Computed values

When a Br atom occupying a Se lattice site (site 2 of 3) in Rb₂SSb₂Se₃ (P1) (1 out of 12) is calculated with DFT-HSE06, the substitution energy is -0.18 eV.
When a Bi atom occupying a Nb lattice site (next to 3 S and 3 Se) in Nb₂S₇SeSn₂ (P3m1) (1 out of 6) is calculated with HSE06+D3(BJ), the substitution energy is 2.99 eV.
When a Si atom occupying a P lattice site in BaMg₂P₂ (I4/mmm) (1 out of 18) is calculated with r²SCAN+D3(BJ)-ATM, the substitution energy is 2.73 eV.
When Sb substituting for Te (site 1 of 2) in Pt4S3Se3Te2 (P1) (1 in 4) is calculated with MS-B86bl (remark: doubtful: it includes the strain energy of another functional's geometry), the substitution energy is 0.30 eV.
We ran r²SCAN+D3(BJ)-ATM on Au substituting for Pd (site 3 of 3) in La2Pd4GaAs3 (C222) (1 in 12) and found that its substitution energy is 0.75 eV.
We ran DFT-HSE06 on a Ge atom occupying a B lattice site in BCNa (P6₃/mmc) (1 out of 18) (remark: doubtful: it includes the strain energy of another functional's geometry) and found that its substitution energy is 3.51 eV.
We ran DFT-r2SCAN on Co substituting for Cu in ScCu4Sn (F-43m) (1 in 16) and found that its substitution energy is -0.30 eV.
When a Ga atom occupying a Pt lattice site (next to 4 Au and 8 Pt) in AuInPt₆ (P4/mmm) (1 out of 24) is calculated with DFT-r2SCAN, the substitution energy is -0.99 eV.
We ran DFT-PBEsol on Ni substituting for Co in TaRuCoAl (F-43m) (1 in 8) and found that its substitution energy is 0.18 eV.
We ran PBEsol+D3(BJ) on a Se atom occupying a C lattice site (site 2 of 2) in AgC₂N₃ (Pnma) (1 out of 16) (remark: doubtful: it includes the strain energy of another functional's geometry) and found that its substitution energy is 2.12 eV.
When an As atom occupying a Ta lattice site (site 2 of 2) in 6R-S₂Ta (R3m) (1 out of 8) is calculated with LDA+SOC (remark: doubtful: it includes the strain energy of another functional's geometry), the substitution energy is 4.35 eV.
When a Te atom occupying a Sb lattice site in BrSbSr₂ (R3̄m) (1 out of 7) is calculated with DFT (LDA) (remark: doubtful: it includes the strain energy of another functional's geometry), the substitution energy is -1.09 eV.
When an Au atom occupying an Ag lattice site (next to 4 Ag and 8 Pd) in Ag₃CuPd₄ (C2/m) (1 out of 12) is calculated with DFT-HSE06, the substitution energy is -0.10 eV.
We ran PET-OMAD-S (machine-learned potential) on a Cd atom occupying an Ag lattice site in AgSn₅ (Fmmm) (1 out of 4) and found that its substitution energy is 0.21 eV.
When a Pb atom occupying a Sc lattice site in NiAs-type ScTe (1 out of 24) is calculated with DFT-HSE06, the substitution energy is 2.86 eV.
When a Ca atom occupying a Sr lattice site (site 1 of 2) in AuPSr (P6̄m2) (1 out of 12) is calculated with r²SCAN+SOC (remark: doubtful: it includes the strain energy of another functional's geometry), the substitution energy is 0.20 eV.
When Au substituting for Hg (site 1 of 2) in CdHg3Te4 (Amm2) (1 in 12) is calculated with r²SCAN+D3(BJ)-ATM+SOC (remark: doubtful: it includes the strain energy of another functional's geometry), the substitution energy is 0.77 eV.
When a Ca atom occupying a Mg lattice site in BMg₂Pt₆ (Fm3̄m) (1 out of 8) is calculated with DFT-HSE06, the substitution energy is -0.19 eV.
We ran DFT-r2SCAN on Ir substituting for Zn in Ti2ZnN (P63/mmc) (1 in 8) and found that its substitution energy is -0.50 eV.
When a Zr atom occupying a Nb lattice site in 1T-NbTe₂ (P3̄m1) (1 out of 9) is calculated with r²SCAN+SOC (remark: doubtful: it includes the strain energy of another functional's geometry), the substitution energy is -1.46 eV.
When a Pd atom occupying an Ag lattice site (site 2 of 4) in Ag₉Ga₂Sn (P4/mmm) (1 out of 18) is calculated with DFT-r2SCAN (remark: doubtful), the substitution energy is -0.83 eV.
We ran DFT-HSE06 on a Ti atom occupying a Sc lattice site (8-fold site) in Sc₅Si₃ (P6₃/mcm) (1 out of 30) and found that its substitution energy is 0.36 eV.
When an In atom occupying a Cu lattice site in CuPt₇ (Fm3̄m) (1 out of 4) is calculated with BEEF-vdW (remark: doubtful), the substitution energy is -1.04 eV.
We ran OFR2 on a Co atom occupying a Pt lattice site in moncheite (PtTe₂) (1 out of 9) (remark: doubtful: it includes the strain energy of another functional's geometry) and found that its substitution energy is 0.43 eV.
When a Cd atom occupying an Ag lattice site in AgPPd₅ (P4/mmm) (1 out of 4) is calculated with rMS-RPBEl (remark: doubtful: it includes the strain energy of another functional's geometry), the substitution energy is -1.05 eV.
When In substituting for Al (site 3 of 4) in GaAlP2 (P3m1) (1 in 16) is calculated with PET-OMat-S (machine-learned potential), the substitution energy is 0.94 eV.
We ran SevenNet-l3i5 (machine-learned potential) on Pt substituting for Zn in ZnTe (F-43m) (1 in 16) and found that its substitution energy is 1.26 eV.
We ran r²SCAN+SOC on Si substituting for Bi in BaBi3 (Pm-3m) (1 in 24) (remark: doubtful: the cell's symmetry or starting geometry may have kept it from a lower structure) and found that its substitution energy is 1.57 eV.
We ran mBEEF on Bi substituting for Cu in stannite Cu2CdSnS4 (I-42m) (1 in 8) (remark: doubtful: it includes the strain energy of another functional's geometry) and found that its substitution energy is 2.45 eV.
We ran r²SCAN+rVV10 on a Pt atom occupying a Pd lattice site in Ge₂La₂Pd (C2/m) (1 out of 6) (remark: doubtful: it includes the strain energy of another functional's geometry) and found that its substitution energy is -0.49 eV.
When a Si atom occupying an Al lattice site (site 3 of 4) in Al₉TaTi₂ (P1̄) (1 out of 18) is calculated with DFT-r2SCAN, the substitution energy is 0.04 eV.
When Mo substituting for Mg in MgBi2O6 (P42/mnm) (1 in 4) is calculated with DFT-r2SCAN, the substitution energy is -0.25 eV.